Q: What does harmonic transition-state theory on optB88-vdW//rev-vdW-DF2 give for the reaction Ru(acac)2(CO)* → Ru(acac)(CO)* + acac* on Ru(0001) (acac: acetylacetonate) (remark: the same calculation in rev-vdW-DF2 missed its lab check on barriers)?
A: The log10 of the forward rate constant in s⁻¹ (200 °C) is 8.1, the log10 of the forward rate constant in s⁻¹ (300 °C) is 9.0, the log10 of the forward rate constant in s⁻¹ (400 °C) is 9.5 and the log10 of the backward rate constant in s⁻¹ (300 °C, per site at unit coverages) is 7.2.

Q: What does harmonic transition-state theory on optB88-vdW//rev-vdW-DF2 give for *CH3CHCH → *CH3CCH + *H over Mo(321) (remark: the same calculation in rev-vdW-DF2 missed its lab check on barriers; no saddle was found on the path)?
A: The log10 of the forward rate constant in s⁻¹ (200 °C) is 12.6, the log10 of the forward rate constant in s⁻¹ (300 °C) is 13.0, the log10 of the forward rate constant in s⁻¹ (400 °C) is 13.1 and the log10 of the backward rate constant in s⁻¹ (300 °C, per site at unit coverages) is 2.3.

Q: What does harmonic transition-state theory on r²SCAN+rVV10//rev-vdW-DF2 give for the reaction Ir(acac)* → Ir* + acac* on Ir(211) (acac: acetylacetonate) (remark: the same calculation in rev-vdW-DF2 missed its lab check on barriers; the saddle is mainly another motion than the bond's breaking)?
A: The log10 of the forward rate constant in s⁻¹ (200 °C) is 5.6, the log10 of the forward rate constant in s⁻¹ (300 °C) is 6.9, the log10 of the forward rate constant in s⁻¹ (400 °C) is 7.8 and the log10 of the backward rate constant in s⁻¹ (300 °C, per site at unit coverages) is 5.7.

Q: What does harmonic transition-state theory on rev-vdW-DF2 give for the reaction (MeCp)* → cyclo[C(CH2)CHCHCHCH]* + H* on Rh(111) (remark: this method missed its lab check on barriers)?
A: The log10 of the forward rate constant in s⁻¹ (200 °C) is 10.3, the log10 of the forward rate constant in s⁻¹ (300 °C) is 10.8, the log10 of the forward rate constant in s⁻¹ (400 °C) is 11.2 and the log10 of the backward rate constant in s⁻¹ (300 °C, per site at unit coverages) is 6.6.